Simulation summary

KNbO2 [Cm] by HSE06 => computed least direct gap 2.03 eV, computed band gap with spin-orbit coupling 1.90 eV
TaMoC [P31m, no. 157] by r2SCAN => bulk modulus 298 GPa